| crystal | symmetry | theory | result |
|---|---|---|---|
| PdAg2O2 | No. 71 | HSE06 hybrid DFT | calculated band gap 1.07 eV |
| AgSr2LiO4 | No. 123 | DFT-LDA | calculated lowest direct bandgap 0.807 eV |